First-principles data

We ran PBEsol on a tetragonal BaSrTiHfO6(100) slab in I-4 (5.7-Å-thick slab) and found that its surface energy is 1.01 J m-2.
When an orthorhombic AgAuPdSn(100) slab in Pmn2_1 (7.0-Å-thick slab) is calculated with AM05 (remark: doubtful: it includes the strain energy of another functional's geometry), the surface energy is 0.97 J m-2.
We ran r2SCAN on trigonal CoNiCu2Al6 in P3m1 and found that its average DOS within approximately ±0.2 eV of the Fermi level is 0.217 states/eV per atom.
We ran r2SCAN on an orthorhombic V2NbTa2C5(001) slab in Immm (7.7-Å-thick slab) and found that its work function φ is 4.11 eV.
When an orthorhombic Ba2CuO3(001) slab in Immm (13.0-Å-thick slab) is calculated with PBEsol, the work function φ is 1.70 eV.
In the lab, Fe0.5Ni0.5 (alloy, Fm-3m) shows an ordered moment of 2.54 μB (single crystal, for Fe, 300 K, disordered, neutron scattering). When L10 NiFe in P4/mmm is calculated with PBE, the average DOS within approximately ±0.2 eV of the Fermi level is 0.627 states/eV per atom, the ⟨vF⟩ is 4.781 10⁵ m/s, the spin polarisation of the electronic states near the Fermi level is -49.37 % and the max. atomic spin moment ms is 2.683 μ_B.
We ran MACE-MPA-0+D3(BJ) (machine-learned potential) on an ultrathin sheet of rhombohedral In2TeSe in R3m (number of layers: 2) and found that its cleavage energy is 0.23 J m-2.
When manganese substituting for gallium (MnGa) in wurtzite gallium nitride (1 of 18 replaced) is calculated with SCAN, the computed E_gap (HOMO-LUMO) is 0.000 eV.
We ran PBEsol on a rhombohedral CdZn4S5(11-20) slab in R3m (3.8-Å-thick slab) and found that its surface energy is 0.39 J m-2.
We ran revTPSS on a neutral Sn-on-Mg antisite (site 1 of 2) in Mg2SnSiN4 in I-4 (32-atom cell, from the pure elements) (remark: doubtful: it includes the strain energy of another functional's geometry) and found that its formation energy is 4.48 eV.
We ran WC on a dhcp lanthanum(0001) slab in P6_3/mmc (6.1-Å-thick slab) (remark: doubtful: it includes the strain energy of another functional's geometry) and found that its surface energy is 0.77 J m-2.
When monoclinic YScInN3 in C2/m is calculated with PBEsol, the isotropic shear modulus μ (Hill approximation) is 109.0 GPa, the E_Hill is 272.2 GPa, the Poisson's ratio (Hill) is 0.248, the isotropic aggregate VP is 7.178 km/s and the transverse wave speed cT in a polycrystalline solid is 4.154 km/s.
When an orthorhombic ReCoB(100) slab in Pnma (8.3-Å-thick slab) is calculated with r2SCAN, the average DOS within approximately ±0.2 eV of the Fermi level is 0.780 states/eV per atom.
We ran PBEsol on a neutral tungsten vacancy (VW) in a sheet of tungsten disulfide (WS2) (36 atoms/cell) and found that its IP is 5.57 eV.
We ran PET-MAD-S 1.6 (machine-learned potential) on a neutral In vacancy in InGa2As3 in Cm (30-atom cell, from the pure elements) and found that its formation energy is 3.49 eV.
We ran PBEsol on a neutral S vacancy (site 2 of 4) in WMo3S8 in Pmm2 (24-atom cell, from the pure elements) (remark: doubtful: it includes the strain energy of another functional's geometry) and found that its formation energy is 3.10 eV.
We ran PBEsol on kappa-Hf9W4S and found that its average DOS within approximately ±0.4 eV of the Fermi level is 0.827 states/eV per atom.
When zinc substituting for aluminum (ZnAl) (next to 9 Al and 3 Nb) in rhombohedral NbMoAl10 in R-3 (2.5% Zn doping) is calculated with PBEsol, the average DOS within approximately ±0.4 eV of the Fermi level is 0.263 states/eV per atom.
When a sheet of MnZnCl4 in C2/m (2 layers) is calculated with rVV10, the cleavage energy is 0.27 J m-2.
When monoclinic Ta5NbN3 in Cm is calculated with PBE, the average DOS within approximately ±0.4 eV of the Fermi level is 0.378 states/eV per atom.
We ran HSE06@PBE on a cubic NaLiSiH6(110) slab in F-43m (7.5-Å-thick slab) and found that its computed lowest direct bandgap is 2.725 eV.
As measured, the (110) surface of GaP (F-43m) has an ionisation energy of 5.98 eV (single crystal, (110) face, 1x1 surface). We ran PBE0@PBE on a zinc blende gallium phosphide(110) slab in F-43m (5.8-Å-thick slab) and found that its IP is 6.16 eV.
We ran PBE on C54 TiSi2 in Fddd and found that its average DOS within approximately ±0.2 eV of the Fermi level is 0.371 states/eV per atom.
When orthorhombic MgHf2O5 in Cmcm is calculated with SevenNet-0 (machine-learned potential), the E_form is -3.36 eV/atom.